crystal, system, theory, remark, result
single Sb atom on unsupported 1H-phase MoS2 monolayer with one substitutional O at an upper-face S site, adatom binding site reached from the lower side, r²SCAN+rVV10, this method missed its lab check, height above the mid-plane of the sheet -4.01 Å
a-InGaO (In:Ga = 1:1), "Ga atom (bonded to 5 O; 3.48 Å from the defect) at an O vacancy holding one H (charge +1; as H on metal; the missing O was bonded to 2 In and 2 Ga; nearest metals In at 2.2 Å, Ga at 2.4 Å, Ga at 2.4 Å, In at 2.8 Å and Ga at 3.4 Å)", HSE06 on r²SCAN geometries, such values missed their lab check; a learned potential made the glass, ⁷¹Ga quadrupole coupling constant (C_Q) 29.0 MHz
gas-phase reaction BiH2(OEt) → BiH3 + MeCHO, -, r²SCAN-D4//PBE0-D3(BJ), not checked against measurements, "molar enthalpy of reaction, Δ_rH_m, at 298 K 61.7 kJ/mol"
gaseous BH3(NCMe), name: (acetonitrile)trihydridoboron, ωB97M-V without VV10//ωB97X-D3(BJ), -, electric dipole moment 7.60 D